First-principles data

crystal  theory  remark  result
LaScO3(100)/K(110) interface  r²SCAN+rVV10 with HSE06 band edges  -  electron barrier 1.42 eV
K2O(111)/GaSe(0001) (P6_3/mmc) interface  r²SCAN+rVV10  -  work of separation 0.271 J/m²; shortest distance across 3.30 Å; interface dipole -1.87 eV
CH/ZrSe2 van der Waals heterostructure  r²SCAN+rVV10 with HSE06 band edges  unreliable, as it has next to no gap  electron barrier from the lower sheet into the upper 3.52 eV
cubic ZnS(100)/RbCl(100) interface, coincidence cell 2  r²SCAN+rVV10  -  work of separation 0.381 J/m²; shortest distance across 2.36 Å; interface dipole 1.44 eV